First-principles data

Crystal & Space group & Theory & Bulk modulus B [GPa] \\
\hline
ZnCdO2 & Cm & r²SCAN & 127 \\
trigonal BaMnP2Se8 & No. 147 & GGA-PBEsol & 31 \\
orthorhombic YAsS & No. 62 & r²SCAN & 88 \\
monoclinic Mo2SeTe3 & No. 6 & rVV10 & 40 \\
orthorhombic MnFe5GeGa & No. 38 & SevenNet-0 (machine-learned potential) & 96 \\
Mo3PtSe4Te4 & R3m & PET-MAD-S 1.6 (machine-learned potential) & 63 \\
monoclinic Fe3Si4 (iron silicide) & No. 12 & GGA-PBEsol & 185 \\
trigonal Au-Cu-Sn compound AuCu2Sn3 & No. 164 & PET-MAD-S 1.6 (machine-learned potential) & 83 \\